DFT results

[optB86b-vdW] yttrium tin carbide Y3SnC [Pm-3m]: formation energy per atom = -0.75 eV per atom
[r²SCAN] vanadium boride V2B [I4/mcm], (312) face: surface energy = 3.51 J/m2